Q: What does transition-state theory on optB88-vdW//r²SCAN+rVV10 (no better than guessing on published processes) give for the initial uptake of (benzene)(1,3-cyclohexadiene)ruthenium after the inhibitor (dimethylamino)trimethylsilane (100 Pa; a layer with a one-molecule gap in each cell wherever it stays, which leaves SiOCH with none) on uncovered Ru(0001) compared with a SiOCH surrogate, methylated amorphous SiO₂ carrying 2.8 Si-bound CH₃ and 1.4 OH per nm² (under 10 Pa of precursor) (remark: r2SCAN+rVV10 missed its lab check on sticking probabilities; first steps on ideal surfaces, not a film's selectivity; one patch of a glass that a learned potential made; the limits are for a further step that takes 1 s or no time; the slab may have a lower form; this approach missed its lab check on selectivity; uptake on Ru(0001) may be too high; uptake on SiOCH may be too low)?
A: The lower estimate of log10 of the relative uptake rate, Ru(0001) vs. SiOCH, at T = 150 °C is 7.2, the lower estimate of log10 of the relative uptake rate, Ru(0001) vs. SiOCH, at T = 250 °C is 7.1, the lower estimate of log10 of the relative uptake rate, Ru(0001) vs. SiOCH, at T = 350 °C is 6.9, the upper limit of log10 of the uptake rate on Ru(0001) over that on SiOCH at 150 °C is 10.0, the upper limit of log10 of the uptake rate on Ru(0001) over that on SiOCH at 250 °C is 11.8 and the upper limit of log10 of the uptake rate on Ru(0001) over that on SiOCH at 350 °C is 13.1.